Simulation summary

1. the gas-phase protolysis Hf(OH)2I2 + H2O → Hf(OH)3I + HI: ωB97X-D3(BJ) singlet TS entropy relative to isolated reactants (T = 298 K, p = 1 bar) -141.1 J/(mol K), ZPE contribution to ΔH‡ relative to the separated reactants on the singlet surface -10.2 kJ mol⁻¹
2. gas-phase silylation Mo(CH2CHCH2)Cp(CO)2 + SiH2Cl2 → Mo(SiHCl2)Cp(CO)2 + CH3CHCH2: ωB97X-D3(BJ) singlet TS entropy relative to isolated reactants (T = 298 K, p = 1 bar) -167.6 J/(mol K), ZPE contribution to ΔH‡ relative to the separated reactants on the singlet surface -2.7 kJ mol⁻¹
3. protolytic cleavage of a ligand from RuF5 by (CH3)3CNH2 yielding Ru((CH3)3CNH)F4 and HF in the gas phase: ωB97X-D3(BJ) entropy of activation ΔS‡ at 298 K and 1 bar for the quartet path, measured from the separated reactants -179.8 J/(mol K), zero-point term in ΔH‡ for the quartet pathway, referenced to separated reactants -1.4 kJ mol⁻¹
4. gas-phase abstraction Pt(CH3)2(cod) + Br → Pt(CH2)(CH3)(cod) + HBr, cod: 1,5-cyclooctadiene: ωB97X-D3(BJ) S(TS) − S(separated reactants) at 298 K and 1 bar on the doublet spin surface -115.1 J/(mol K), ZPE(TS) − ΣZPE(isolated reactants) for the doublet path -14.8 kJ mol⁻¹
5. the gas-phase protolysis SiH3N(CH3)2 + H2O2 → SiH3OOH + HN(CH3)2: ωB97X-D3(BJ) singlet TS entropy relative to isolated reactants (T = 298 K, p = 1 bar) -165.9 J/(mol K), ZPE contribution to ΔH‡ relative to the separated reactants on the singlet surface -1.0 kJ mol⁻¹
6. gas-phase reaction Al(C2H5)3 + CH3SH → Al(C2H5)2(CH3S) + C2H6: ωB97X-D3(BJ) singlet TS entropy relative to isolated reactants (T = 298 K, p = 1 bar) -176.2 J/(mol K), ZPE contribution to ΔH‡ relative to the separated reactants on the singlet surface 2.5 kJ mol⁻¹
7. addition channel of the gas-phase RuO4 + HF reaction leading to RuO3(OH)F: ωB97X-D3(BJ) singlet TS entropy relative to isolated reactants (T = 298 K, p = 1 bar) -129.1 J/(mol K), ZPE contribution to ΔH‡ relative to the separated reactants on the singlet surface 1.9 kJ mol⁻¹
8. gas-phase reaction Nb(CH3)3Cl2 + HCOOH → Nb(HCOO)(CH3)2Cl2 + CH4: ωB97X-D3(BJ) singlet TS entropy relative to isolated reactants (T = 298 K, p = 1 bar) -199.9 J/(mol K), ZPE contribution to ΔH‡ relative to the separated reactants on the singlet surface 1.5 kJ mol⁻¹